otherwise hydrogen-covered silicon (110) face, band of the torsion of SiH bonded to Si (mixed with the bend of H bonded to two Si; one mode per cell) at the reacting site after the step SiH2Cl* → SiH* + HCl(g) (at two bonded surface atoms (Si-SiH2Cl and Si-H)), 1.3 nm² cell / r²SCAN+rVV10 (remark: not checked against measurements; this method's intensities are noisy on Si and Ge, and weak ones by twofold or more; the product may have lower forms) / surface-normal component of the infrared intensity per cell: 1.0 km/mol
amorphous indium gallium zinc oxide with an atomic ratio of In:Ga:Zn = 10:1:1, In atom (neighbours O at 2.13, 2.16, 2.23, 2.23 and 2.51 Å; H at 1.85 Å; nearest metal In at 3.27 Å; 1.85 Å from the defect) at an O vacancy holding one H (charge -1; as H on metal; the missing O was bonded to 3 In; nearest metals In at 2.1 Å, In at 2.1 Å, In at 3.1 Å, In at 3.6 Å and Ga at 3.7 Å) / LAK on r²SCAN geometries (remark: such values missed their lab check, which had only other elements; a learned potential made the glass; it may ionize in a larger cell; metals trap two of the electrons, and in HSE06 such forms are almost never as stable as charge +1; includes a lasting rearrangement of the glass) / ¹¹⁵In NMR quadrupolar coupling parameter C_Q: -274 MHz / asymmetry η_Q of the quadrupole coupling tensor: 0.78
oxygen vacancy near the a-Al2O3/a-In3GaZn2O8 interface, 3.2 Å into the amorphous Al2O3 from interface 2, at a site bonded to 3 Al / r²SCAN (remark: one site in one model; a nearby site is lower; a lower state of another sort isn't counted; not converged with the cell's size; a lower structure may be missing; the same calculation in HSE06 missed its lab check) / U_eff = E(q+1) + E(q−1) − 2E(q) at q = +1: -1.12 eV
beta-Si3N4, Ge on the Si site (Ge_Si), neutral / r²SCAN + T-matrix (remark: not checked against measurements; this method makes the pure crystal's conductivity far too high) / frequency of resonant phonon scattering: 5.4 THz
otherwise H-covered Ge(110), band of the symmetric Ge-H stretch of GeH3 bonded to Ge (one mode per cell) at the reacting site after the step GeH4(g) → GeH3* + H* (at two bonded surface atoms (bare Ge and bare Ge)), 1.4 nm² cell / PBEsol (remark: not checked against measurements; the product may have lower forms) / surface-normal component of the infrared intensity per cell: 38 km/mol
dissociative electron ionisation of isolated Cu(CO) (products: Cu⁺, CO, 2 e⁻) / CCSD(T)//ωB97X-D3(BJ) (remark: not checked against measurements) / thermochemical threshold at 0 K: 8.17 eV
electron-impact dissociative attachment of RuF2(NH2) gas forming RuF(NH2) and F⁻ / ωB97M-V//ωB97X-D3(BJ) (remark: not checked against measurements; a ground state's spin is unsure) / thermochemical threshold at 0 K: 0.65 eV
monoclinic HfO2 (space group No. 14), Mo interstitial (Mo_i) / DD-RSH-CAM / shortest Mo–O separation, defect charge 0: 2.10 Å
normal spinel MgAl2O4, N on the O site (N_O) / DD-RSH-CAM (remark: this method missed its lab check on levels) / zero-phonon energy for electron capture at a centre of charge 0: 4.96 eV / lattice relaxation energy for electron capture by the 0 charge state: 1.54 eV / average phonon energy ⟨ħω⟩ for electron trapping at a defect of charge 0: 80 meV / HR factor S, lower limit (e⁻ capture, charge state 0): 19.1 / classical electron capture barrier ΔE_b (initial charge 0): 1.91 eV / emission peak energy for radiative electron capture in charge state 0: 3.43 eV
clean Co(0001) surface, surface Co atom (bonded to 9 Co, and to N of the adsorbate; 0.2 Å above the adsorbate-free surface's top heavy atom) beside reacted N2O (split into N2 (on Co) and O (on Co)), coverage 1.19 per nm² / r²SCAN ΔSCF on r²SCAN+rVV10 geometries (remark: its calibration, in a metal, may not carry over; other products may be lower; about the mean of a spin-split line) / Fermi-referenced Co 2p3/2 XPS binding energy calibrated to a single measured peak: 778.36 eV
gas-phase ion-pair dissociation e⁻ + CH2FCF3 → CF3CHF⁺ + H⁻ + e⁻, parent molecule: 1,1,1,2-tetrafluoroethane / B2GP-PLYP-D3(BJ)//ωB97X-D3(BJ) (remark: not checked against measurements) / thermochemical threshold at 0 K: 13.38 eV
cubic Y2O3 (space group Ia-3), Cu on Y's site, on the 8a site with 6 O neighbours at a mean 2.28 Å / HSE06 / shortest Cu–O separation, defect charge -1: 2.12 Å / off-center displacement of Cu (charge state -1): 0.00 Å / shortest Cu–O separation, defect charge -2: 1.88 Å / off-center displacement of Cu (charge state -2): 1.12 Å
the gas-phase dissociative ionization e⁻ + Si2H5Cl → SiH2ClSiH2 + H⁺ + 2 e⁻, parent molecule: chlorodisilane / PBE0-D3(BJ)//ωB97X-D3(BJ) (remark: not checked against measurements) / thermochemical threshold at 0 K: 17.20 eV
dissociation of adsorbed MoCl2 into adsorbed MoCl and Cl on C-precovered Mo(110) (5.3 C atoms per nm²), 1.12 nm² cell / RPBE//rev-vdW-DF2 (remark: the surface itself rearranges; the layer has a lower arrangement that the search missed; the layer rearranges into a higher form than its reference, and a lower one may exist) / intrinsic activation energy of the surface step, from the adsorbed reactant: 0.02 eV
SiCl2 adsorbed on hydroxylated α-quartz SiO2(0001) with 9.7 geminal OH groups per nm², coverage 0.70 per nm², intact / r²SCAN+rVV10 / E_def,surf: 0.46 eV / deformation energy of the adsorbate: 0.11 eV / interaction energy of the deformed adsorbate and surface: -1.40 eV / non-local dispersion part of the adsorption energy: -0.26 eV / ΔE_ZPE on adsorption: 0.03 eV / highest harmonic wavenumber of the adsorbate: 451 cm^-1
Ge(OSiH3)2(SiH3)-SiH3 + OH⁻(aq) (Ge–Si cleavage, cluster model of SiGe under native oxide), 3 further explicit waters, etchant at 1 mol/L, associative path / ωB97M-V/SMD//B3LYP-D4 (remark: this method missed its lab check; no saddle was found, so a constrained structure stands in for it) / ΔG of TS2 vs. separated reactants (Ge–Si cleavage, 25 °C): 68.9 kJ mol⁻¹
amorphous Al2O3 with 7.2 F per nm², reaction AlBr2* + F* + SiBr4(g) → AlBr3* + SiFBr3(g) at a top Al atom (originally bonded to 2 O and 2 F), 1.11 nm² cell / HSE06-D3(BJ)//r²SCAN+rVV10 (remark: not checked against measurements; a state may be metastable; one patch of a glass that a learned potential made; the surface is metastable, as it has a lower form) / ΔE_uptake of the ligand: 0.89 eV
3C-SiC (space group No. 216), K on the Si site (K_Si) / HSE06 / ZPL for capture of a valence-band hole (initial charge state 0): 1.38 eV / reorganization energy for hole capture by the q = 0 defect: 0.17 eV / PL band maximum ħω_max for radiative capture of a VBM hole in charge state 0: 1.21 eV / PL FWHM (300 K, hole capture, initial charge 0): 0.22 eV
GaH3⁻ formation from gaseous GaH3(C2H4) by electron-induced dipolar dissociation with loss of C2H4⁺ / ωB97M-V//ωB97X-D3(BJ) (remark: not checked against measurements) / thermochemical threshold at 0 K: 10.32 eV
decomposition of surface-bound SiC into carbon and Si adatoms on Rh(111) / rev-vdW-DF2 (remark: not checked against measurements) / reaction energy relative to isolated adsorbed species, without coadsorbate interactions: -0.47 eV
gaseous Zn(OH)(Me-amd), name: (N,N'-dimethylacetamidinato)(hydroxo)zinc / ωB97M-V without VV10//ωB97X-D3(BJ) (remark: not checked against measurements) / α_iso (static, electronic): 14.0 Å³
rhombohedral CaSi2 (space group No. 166), single Si self-diffusion hop by the vacancy mechanism, 2.43 Å jump with fractional vector -0.33, 0.33, -0.03, from the 6c Si site whose nearest neighbor is Si at 2.43 Å to an equivalent one / RPBE + a wind-force scattering model (remark: the same calculation in r2SCAN missed its lab check; the scattering model may not suit this case; may be far off, as the crystal has few carriers) / electron-wind parameter K = ρZ_wind for I ∥ jump vector, counted negative when the wind drives the atom along the electron flow: -184 uOhm cm
O/TiN(111) (1 ML in bulk-continuation N sites, 1/3 of the O present as OH), N atom (in C6H19N2Si, which has no bond to the surface; bonded to H, 2 C and Si; donating an H bond to O) of reacted SiMe2(NMe2)2 (turned into C6H19N2Si (with H from the slab, with no bond to the surface)), coverage 1.08 per nm² / r²SCAN ΔSCF on r²SCAN+rVV10 geometries (remark: not checked against measurements; an idealized termination; other products may be lower) / initial-state part of the N 1s shift (relative to N bonded to 2 C and Si in gaseous SiMe2(NMe2)2, after adding the adsorbate-free surface's work function): 3.31 eV
H2O adsorbed on bare Ir(111), coverage 0.98 per nm², intact / vdW-DF2 (remark: the same calculation in r2SCAN+rVV10 missed its lab check) / adsorbate binding energy E_b (more negative = stronger binding): -0.33 eV
gaseous Ni(CH3O)Cl / ωB97X-D3(BJ) / total dipole moment: 3.22 D
MgCu2-type Al2Lu / RPBE (remark: not checked against measurements) / ρ₀ × λ, isotropic constant electron mean free path: 14.0 ×10⁻¹⁶ Ω m²
gas-phase silylation Ti(N(CH3)2)3Cp + Si2H6 → Ti(N(CH3)2)2(SiH3)Cp + SiH3N(CH3)2 / ωB97M-V//ωB97X-D3(BJ) / quantum tunnelling correction factor at 100 °C from the Eckart model for the highest transition state: 1 / quantum tunnelling correction factor at 200 °C from the Eckart model for the highest transition state: 1 / quantum tunnelling correction factor at 300 °C from the Eckart model for the highest transition state: 1 / quantum tunnelling correction factor at 400 °C from the Eckart model for the highest transition state: 1
cubic C (space group No. 227), Zr interstitial (Zr_i), in the lowest form on its migration path / PBEsol (remark: depends on the cell's size; the same calculation in r2SCAN missed its lab check) / lowest eigenvalue of the elastic dipole tensor in charge state 0 (positive for lattice expansion): 48.9 eV / intermediate eigenvalue of the elastic dipole tensor in charge state 0 (positive for lattice expansion): 61.6 eV / highest principal component of the elastic dipole tensor, P_max (charge state 0, positive for expansion of the host): 117.7 eV
Si3≡Si• dangling bond near the SiO2/Si(001) interface, 0.7 Å into the Si from interface 2, total charge 0, reaction: Si-H → bare Si + H on a nearby anion / r²SCAN + transition-state theory with a kT/h prefactor (remark: one path at one site in one model; the same calculation in HSE06 missed its lab check) / log10(k_forward [s⁻¹]), ZPE included, at 125 °C: -16.6 / log10(k_forward [s⁻¹]), ZPE included, at 400 °C: -4.3
cation–anion codoped Pca2₁ Hf0.5Zr0.5O2 (V on 12.5% of cation sites, N on 6.25% of anion sites), stress-free, one quasi-random Hf14Zr14V4O60N4 cell, uniform polarization reversal through the tetragonal structure / r²SCAN+rVV10 (remark: the tetragonal structure is distorted) / V_TS per cation: 33.55 Å³ / computed energy gap (at the transition state): 2.23 eV
hexagonal Be (space group No. 194), decohesion between adjacent (01-12) planes, cut between atomic planes 0.44 Å apart / r²SCAN / broken-bond density: 83.3 per nm² / longitudinal stiffness coefficient C_nnnn along the plane normal n: 362 GPa
Si–N bond-breaking reaction between HF and SiH(OH)2-NHSiH3 (silicon nitride in the cluster approximation) under aqueous conditions, 3 further explicit waters, etchant at 1 mol/L, associative path / LC-ωPBE-D3(BJ)/SMD//B3LYP-D4 (remark: this method missed its lab check) / free energy of the pre-reaction complex with respect to the isolated reactants at 25 °C: 22.1 kJ mol⁻¹ / ΔG of TS1 for Si-F bond formation at 25 °C with respect to the separate reactants: 50.1 kJ mol⁻¹ / relative Gibbs energy of the intermediate adduct (25 °C, separated reactants taken as zero): -14.5 kJ mol⁻¹ / ΔG of TS2 vs. separated reactants (Si–N cleavage, 25 °C): -6.5 kJ mol⁻¹ / relative Gibbs energy of the post-reaction complex (25 °C, separated reactants as zero): -33.9 kJ mol⁻¹